Calculated properties

## AgMn₂InTe₄ (space group I-42m), +1.5% biaxial strain in the (001) plane
DD-RSH-CAM results
calculated band gap: 2.07 eV

## HfIrCu₂ (space group P4/mmm)
r2SCAN results
resistivity from phonons at 300 K (in the basal plane): 20.39 μΩ cm
resistivity from phonons at 300 K (along c): 50.26 μΩ cm
electron-phonon coupling constant λ: 0.450
electrons' mean free path at 300 K: 4.458 nm

## PbGe₃Si₂N₈ (space group R3m)
AK13 results
mean electron effective mass: 0.19 m_e

## PbSe₂ (space group Pa-3), +1.2% biaxial strain in the (111) plane
GFN1-xTB (tight binding) results
lowest optical phonon at the zone centre (negative if imaginary): 37.25 cm⁻¹

## YScAlN₃ (space group P3m1)
LAK results
bulk modulus: 204 GPa

## Cd₅S₄Te (space group P3m1)
r2SCAN results
remark: doubtful: two programs disagree under PBEsol
mean distance to the nearest neighbour: 2.573 Å
lattice constant c: 34.66 Å

## Zn3MoO6 (space group R3)
r2SCAN results
hole mass (harmonic mean over directions): 1.024 m_e

## B3GaSb4 (space group P3m1)
SevenNet-0 (machine-learned potential) results
remark: without LO-TO splitting
highest zone-center phonon frequency: 529 cm-1

## ZnInGaS₄ (space group I-4), on the lattice of ZnInGaSe4
r2SCAN+D4 results
remark: without LO-TO splitting
highest zone-center phonon frequency: 317 cm-1

## SrCuO₂ (space group Cmcm), -1% biaxial strain in the (010) plane
optPBE-vdW results
volume: 14.6 Å³/atom

## Ti4SeS (space group P-6m2)
PBEsol results
remark: doubtful
resistivity from phonons at 300 K (in the basal plane): 65.82 μΩ cm
resistivity from phonons at 300 K (along c): 411.7 μΩ cm
electron-phonon coupling constant λ: 0.184
electrons' mean free path at 300 K: 4.038 nm

## ZrNbSe4 (space group I-4m2), -1.5% uniaxial strain along [001]
PBEsol results
lattice constant a: 5.181 Å
lattice constant c: 9.995 Å
density: 6.189 g/cm³
mean distance to the nearest neighbour: 2.594 Å
shortest distance from Nb to its first shell of neighbours: 2.596 Å
longest distance from Nb to its first shell of neighbours: 2.606 Å

## GaAlS2Se (space group Cm), +0.5% biaxial strain in the (100) plane
PET-OMAD-S (machine-learned potential) results
volume: 22.6 Å³/atom

## Ge₃Si (space group Pmma), -1.5% biaxial strain in the (010) plane
rVV10 results
lowest optical phonon at the zone centre (negative if imaginary): 67.11 cm⁻¹

## Cd4Co (space group I4/m)
LDA results
density of states within about 0.2 eV of the Fermi level: 0.493 states/eV per atom

## Ti₂RhPtZn₂ (space group P-6m2)
r2SCAN results
elastic constant C33: 278.9 GPa
elastic constant C44: 27.07 GPa
Poisson's ratio (Hill average): 0.375
longitudinal speed of sound in a polycrystal: 4.869 km/s
transverse speed of sound in a polycrystal: 2.175 km/s
elastic Debye temperature: 299.3 K

## Hf₂V₃Ni (space group R-3m)
HSE06 results
calculated band gap: 0.00 eV

## Y₃RuNi₂ (space group P4/mmm)
HSE06 results
remark: without LO-TO splitting
highest zone-center phonon frequency: 209 cm-1

## Al₃P₂As (space group P6₃mc)
TM results
hole mass (harmonic mean over directions): 0.382 m_e

## Rb₂BiIO₆ (space group Fm-3m)
r2SCAN results
mean electron effective mass: 0.31 m_e

## LaTlO₃ (space group P6₃/mmc)
r2SCANh results
calculated band gap: 2.28 eV

## MgAg2SiSe4 (space group I-4)
DD-RSH-CAM results
calculated smallest direct gap: 2.732 eV

## L12 Fe₃Ga, -2% biaxial strain in the (001) plane
LAK results
density of states within about 0.2 eV of the Fermi level: 0.552 states/eV per atom
mean Fermi velocity: 4.178 10⁵ m/s
spin polarisation near the Fermi level: -42.33 %
largest spin moment on one atom: 2.871 μB
energy relative to the unstrained cell: -0.505 meV/atom
mean in-plane stress, positive in tension: -0.674 GPa
measured: unstrained Fe3Ga (Fm-3m): ordered moment 1.5 μB (for Fe, 298 K, site A)

## YSc₂AlN₄ (space group R-3m)
PBEsol results
formation energy: -1.71 eV/atom

## Ca₂NiRh (space group Immm)
r2SCAN+rVV10 results
density of states within about 0.4 eV of the Fermi level: 0.489 states/eV per atom

## Nb3In (space group Pm-3n), at 6 GPa
MS0 results
density of states within about 0.2 eV of the Fermi level: 1.378 states/eV per atom

## CsLaTe₂ (space group R3m)
MACE-MPA-0+D3(BJ) (machine-learned potential) results
shear modulus (Hill average): 14.44 GPa
Young's modulus (Hill average): 36.67 GPa
elastic constant C11: 44.92 GPa
elastic constant C12: 17.30 GPa
elastic constant C13: 16.05 GPa
elastic constant C33: 50.21 GPa

## La₂RuLi₃ (space group R-3m)
HSE06 results
remark: doubtful: it includes the strain energy of another functional's geometry
formation energy: -0.02 eV/atom

## InGaAsSb (space group P2₁/m), on the lattice of InGaPSb
PBEsol results
mean distance to the nearest neighbour: 2.630 Å
mean distance from the As site to its 5 nearest neighbours: 2.588 Å

## Mg₃Cd₂HgTe₆ (space group P3m1)
HSE06 results
lattice constant a: 4.612 Å
lattice constant c: 22.51 Å
density: 5.063 g/cm³
mean distance to the nearest neighbour: 2.813 Å

## Sc₂AlN₃ (space group I4/mmm), +1.5% uniaxial strain along [001]
HSE06 results
volume: 10.5 Å³/atom

## MgRh₂Zn (space group Fm-3m)
PET-OMat-S (machine-learned potential) results
volume: 14.4 Å³/atom